PBE run on monoclinic AlGeKO₄ (Cc, #9) finished: total magnetic moment per atom = 0.00 μB per atom
r2SCAN+rVV10 run on orthorhombic Be₂GeK₂Se (Imm2, #44) finished: total magnetic moment per atom = 0.00 μB per atom
r2SCAN+rVV10 run on trigonal Br₂Ga₂MgTe₂ (P3m1, #156) finished: total magnetic moment per atom = 0.00 μB per atom
vdW-DF3-opt2 run on monoclinic AlInTe₃ (C2/m, #12) finished: total magnetic moment per atom = 0.00 μB per atom